When Au2In2SnSb (R3m) is calculated with r2SCAN, the cell parameter a is 4.624 Å, the cell parameter along the c axis is 24.11 Å, the D_calc is 9.641 g/cm³ and the mean distance to the closest neighbouring atom is 2.859 Å.